Simulation summary

crystal	symmetry	case	functional	remark	result
trigonal InScYN$_3$	P3m1	-	DFT-PBE	doubtful	orientationally averaged effective hole mass (harmonic average) 0.545 m_0
MnGeO$_3$ ilmenite	-	at 15 GPa	DFT-PBEsol	doubtful	orientationally averaged effective hole mass (harmonic average) 2.504 m_0
orthorhombic NbTa$_3$O$_{10}$	Pmm2	+1% biaxial strain in the (100) plane	DFT-PBE	-	orientationally averaged effective hole mass (harmonic average) 1.922 m_0; E$_{strain}$ 3.269 meV per atom; ⟨σ$_∥$⟩ (tension positive) 4.329 GPa
orthorhombic Zn$_2$MgO$_3$	Cmc2$_1$	-	PBEsol+D3(BJ)	doubtful	orientationally averaged effective hole mass (harmonic average) 0.793 m_0
Mg3Zn5O8	P3m1	+1.5% shear strain between [11-20] and [0001]	DFT-PBE	-	orientationally averaged effective hole mass (harmonic average) 0.908 m_0
GaInS$_2$	-	two-dimensional (2D) nanosheet, -1% biaxial strain in its plane	DFT-PBE	doubtful	orientationally averaged effective hole mass (harmonic average) 3.762 m_0
2H-CuInO2	P63/mmc	-	DFT-PBEsol	doubtful	orientationally averaged effective hole mass (harmonic average) 2.658 m_0
half-Heusler PtHfGe	-	-	DFT-PBE	-	orientationally averaged effective hole mass (harmonic average) 0.299 m_0; Hill-averaged shear modulus G$_H$ 61.01 GPa; modulus of elasticity (Hill average) 161.3 GPa; C$_{11}$ 208.4 GPa; C$_{12}$ 122.5 GPa
rhombohedral ZrCdO$_3$	R3c	+0.5% biaxial strain in the (10-10) plane	DFT-PBEsol	-	orientationally averaged effective hole mass (harmonic average) 2.242 m_0; E$_{strain}$ 0.406 meV per atom; ⟨σ$_∥$⟩ (tension positive) 1.201 GPa
ScBiSb2Te6	-	sheet	DFT-r2SCAN	-	orientationally averaged effective hole mass (harmonic average) 0.775 m_0
Ge7Si3	Imm2	-	DFT-PBEsol	-	orientationally averaged effective hole mass (harmonic average) 0.100 m_0
hexagonal AlInO$_3$	P6$_3$/mmc	-	PBE+D3	-	orientationally averaged effective hole mass (harmonic average) 1.450 m_0
monoclinic InSc$_3$N$_4$	P2$_1$/m	+1.5% uniaxial strain along [100]	DFT-PBE	-	orientationally averaged effective hole mass (harmonic average) 0.707 m_0; E$_{strain}$ 2.491 meV per atom; axial stress under uniaxial loading (tensile positive) 4.499 GPa
orthorhombic SnGe$_3$Si$_2$N$_8$	Imm2	-2% biaxial strain in the (001) plane	DFT-PBE	-	orientationally averaged effective hole mass (harmonic average) 0.953 m_0
tetragonal NbTaO$_5$	I4mm	at 4 GPa	WC	doubtful	orientationally averaged effective hole mass (harmonic average) 1.456 m_0
orthorhombic TiHfPbSrO$_6$	Pmm2	-2.4% uniaxial strain along [100]	DFT-PBE	-	orientationally averaged effective hole mass (harmonic average) 0.512 m_0
InAlN2	P3m1	-	revPBE	-	orientationally averaged effective hole mass (harmonic average) 0.400 m_0
orthorhombic Hf$_2$Mg$_3$O$_7$	Cmc2$_1$	+1.5% biaxial strain in the (001) plane	LAK	-	orientationally averaged effective hole mass (harmonic average) 1.005 m_0
tetragonal Sn$_3$ZnO$_4$	P4mm	at 3 GPa	rVV10	-	orientationally averaged effective hole mass (harmonic average) 1.035 m_0
rhombohedral TiZr$_2$Hf$_2$O$_{10}$	R-3m	-	r2SCAN+rVV10	-	orientationally averaged effective hole mass (harmonic average) 0.881 m_0
orthorhombic TiSO$_5$	Pnma	-	DFT-r2SCAN	doubtful	orientationally averaged effective hole mass (harmonic average) 1.541 m_0
ZrGeSi2O8	C2/m	+1.6% biaxial strain in the (001) plane	DFT-PBE	-	orientationally averaged effective hole mass (harmonic average) 1.575 m_0
ZnN4H8Br2	C2/m	+2% biaxial strain in the (001) plane, other dimensions held	DFT-PBEsol	-	orientationally averaged effective hole mass (harmonic average) 1.724 m_0; E$_{strain}$ 0.920 meV per atom; ⟨σ$_∥$⟩ (tension positive) 0.995 GPa
tetragonal WTiO$_5$	I4mm	-	DFT-PBE	doubtful	orientationally averaged effective hole mass (harmonic average) 1.474 m_0